Task: estimate the r²SCAN result for RhBi [Pnma].
Answer: K0 125 GPa

Task: estimate the HSE result for Sr2SbI [R-3m, rhombohedral].
Answer: computed Eg (direct) 2.01 eV

Task: estimate the r2SCAN+rVV10 result for Sr2PI [R-3m].
Answer: mean atomic volume 34.1 Å3/atom

As measured, Rb2TiBr6 (Fm-3m) has a formation enthalpy of -1.747 eV/atom.
Q: What does r2SCAN+rVV10 give for vacancy-ordered double perovskite rubidium hexabromotitanate(IV)?
A: The formation enthalpy is -1.71 eV atom⁻¹.